Hg2MoO5 (P-1, No. 2) | DFT (r2SCAN) | net magnetization: 0.00 Bohr magnetons per atom
CsPb2Br2Cl3 (C2/c) | DFT-PBE | net magnetization: 0.00 Bohr magnetons per atom
CsKTlGa2 (I4/mmm) | DFT (r2SCAN) | net magnetization: 0.00 Bohr magnetons per atom
FeCoSi2 (P21) | DFT (r2SCAN) | net magnetization: 0.26 Bohr magnetons per atom